| compound | symmetry | theory | remark | largest atomic moment [μB] | magnetisation [T] | size of the spin polarisation at Fermi level [%] | lead of parallel spins over the best other order [meV per magnetic atom] |
|---|---|---|---|---|---|---|---|
| YPd₃B₂ | P6/mmm, hexagonal | r2SCAN | the magnetic order is undecided | 0.15 | 0.00 | 0.0 | -2 |
| YMn2B2 | I4/mmm | r2SCAN | - | 2.95 | 0.00 | 0.0 | -67 |